First-principles data

## low-density amorphous InGaZnO₄ (5.53 g/cm³), In atom (bonded to 6 O; 3.59 Å from the defect) at an O vacancy holding two H (charge +2; as one H on metal and a hydroxyl; the missing O was bonded to 1 In, 1 Ga and 1 Zn; nearest metals Zn at 1.9 Å, In at 2.1 Å, Ga at 2.7 Å, Zn at 3.4 Å and Zn at 3.4 Å)
DFT-r2SCAN results
remark: such values missed their lab check, which had only other elements; a learned potential made the glass
quadrupole coupling C_Q of ¹¹⁵In: -217 MHz
field-gradient asymmetry η: 0.67

## surface reaction WCl₆* + Si* ⟶ WCl₅* + SiCl* on the W(110) slab
optB88-vdW//rev-vdW-DF2 results
remark: the same calculation in rev-vdW-DF2 missed its lab check; the path may rise further; only an estimate, as no saddle converged
activation barrier from the separately adsorbed reactants: 0.21 eV

## c-silicon, substitutional Re impurity, Δμ_i = 0 for all elements, relative to the elemental phases
DFT-HSE06 results
remark: a hybrid suits this metal reservoir poorly; not checked against measurements
formation energy with Fermi level in mid gap: 2.95 eV
most stable charge with Fermi level in mid gap: -1 e
formation energy with Fermi level at valence band top (charge +1): 3.03 eV
formation energy with Fermi level at valence band top (charge 0): 3.08 eV
formation energy with Fermi level at valence band top (charge -1): 3.52 eV

## gas-phase dissociative ionization e⁻ + dmae → CH2NMe2 + HCHO⁺ + 2 e⁻, parent molecule: 2-dimethylaminoethoxyl radical
B2GP-PLYP-D3(BJ)//ωB97X-D3(BJ) results
remark: not checked against measurements
thermochemical threshold energy at 0 K: 10.87 eV

## low-cristobalite SiO₂ (101) facet carrying trimethylsilyloxy groups at 2.4/nm² and OH at 2.4/nm², surface Si atom (bonded to O and 2 C, and to O of the adsorbate; 1.4 Å below the adsorbate-free surface's top heavy atom) beside reacted RuO4 (turned into CH3O4Ru (with CH3 from the slab, on Si)), adsorbed at an areal density of 0.61/nm²
r2SCAN on r2SCAN+rVV10 geometries results
remark: one of several forms of this termination; other products may be lower
Bader charge of Si (ground state): 2.99 e
Bader charge of Si (with the core hole, counting its charge): 2.56 e

## gas-phase dissociation Ru(allyl)2(CO)⁺ → Ru(allyl)2⁺ + CO
ωB97M-V//ωB97X-D3(BJ) results
remark: not checked against measurements; far from the other functionals
dissociation energy at 0 K: 1.41 eV

## gaseous NbMe5, name: pentamethylniobium
ωB97M-V//ωB97X-D3(BJ) results
Nb 4d share of the extra electron's orbital in the relaxed anion: 88 %
H 1s share of the extra electron's orbital in the relaxed anion: 9 %
root-mean-square radius of the extra electron's orbital in the relaxed anion: 1.5 Å

## β-ZrF₄(100) with one added ZrF₄ unit, reaction Zr* + pyridine(g) → Zr(py)* (py = pyridine) at the added Zr atom (originally bonded to 6 F), 1.54 nm² surface cell
rev-vdW-DF2//r2SCAN+rVV10 results
remark: not checked against measurements
reaction energy of the ligand's uptake: -1.65 eV